{"formula": "trigonal MgSiN₂", "sg": "P3m1, #156", "case": "biaxially strained by +0.5% in the (0001) plane", "xc": "DFT-HSE06", "computed band gap [eV]": 2.7, "experiment": "unstrained MgSiN2 (Pna21): band gap 5.6 eV (X-ray emission and absorption)"}